According to RPBE//rev-vdW-DF2, CHNH* dissociation to HCN* and H* on NiSi(010) with mixed Ni/Si termination (indexed with b < a < c) (remark: not checked against measurements) has a surface reaction energy ΔE, each adsorbate in its own cell of 0.22 eV. According to RPBE//r2SCAN+rVV10, the reaction Br* + H* → HBr(g) (recombinative desorption) at the two atoms of one dimer (Si-Br and Si-H) on otherwise H-covered Si(001) with a (2×1) reconstruction (A = 2.36 nm² per surface cell) (remark: not checked against measurements) has a reaction energy to the separated products of 2.55 eV, a ΔEr to the adsorbed product state, prior to desorption of 2.52 eV and an energy needed to release the adsorbed product into the gas phase of 0.03 eV. At the optB88-vdW//rev-vdW-DF2 level, the reaction IrH(PF3)4* → Ir(PF3)4* + H* on Ir(111) (remark: this method puts whole depositions too far uphill) shows a surface reaction energy ΔE, each adsorbate in its own cell of -0.82 eV. At the HSE06-D3(BJ)//r2SCAN+rVV10 level, the reaction SiHCl3(g) → SiCl3* + H* (dissociative adsorption; SiCl3 goes to the Ge atom and H to the Si atom) at neighbouring atoms of two dimers in one row (bare Si and bare Ge) on 2×1-reconstructed clean Si(001) (A = 2.36 nm² per surface cell) (remark: not checked against measurements; the path was followed in a higher electronic state) shows a ΔE_rxn from the separated reactants to the product of -2.16 eV. According to rev-vdW-DF2, dissociation of adsorbed HCHO into HCO* and H* on Al-terminated Al₃Ti(110) (remark: not checked against measurements) has a surface reaction energy ΔE, each adsorbate in its own cell of 0.47 eV. At the HSE06-D3(BJ)//r2SCAN+rVV10 level, the reaction [C2H2N3]* + HfCp(NMe2)3 → NMe2* + [C2H2N3]Hf(C5H5)(NMe2)2 (HfCp(NMe2)3 = (cyclopentadienyl)tris(dimethylamido)hafnium) at a full inhibitor layer of 1,2,4-triazole (bound by triazole + OH* → C2H2N3* + H2O; 3.4 per nm²) on amorphous SiO₂ with 4.1 OH/nm² (A = 1.45 nm² per cell) (remark: not checked against measurements; one patch of a glass that a learned potential made; the by-product is still bonded; the slab has a lower form) shows a ΔE (separated reactants → intermediate with by-product still attached) of -1.01 eV. At the RPBE//rev-vdW-DF2 level, BF₂* → BF* + F* on Ru(0001) (remark: not checked against measurements) shows a surface reaction energy ΔE, each adsorbate in its own cell of 0.24 eV. According to RPBE//rev-vdW-DF2, the reaction Co(tmeda)Cl2* + SiCl3* → Co(tmeda)Cl* + SiCl4* on Si-terminated CoSi2(111) (tmeda: tetramethylethylenediamine) (remark: this method puts whole depositions too far uphill) has a surface reaction energy ΔE, each adsorbate in its own cell of -0.05 eV.